| compound | symmetry | theory | result |
|---|---|---|---|
| monoclinic LiCuVF$_7$ | #5 | r2SCAN+U | energy relative to the most stable decomposition products 17 meV/atom |
| trigonal RbBi$_2$F$_7$ | #164 | r2SCAN+rVV10 | magnetic moment 0.0 μ_B/atom |